Simulation summary

| crystal | space group | system | theory | atomic volume [Å3/atom] |
|---|---|---|---|---|
| Mg2GaAl3O8 | C2/m | -2.4% biaxial strain in the (100) plane | MACE-MPA-0 (machine-learned potential) | 9.6 |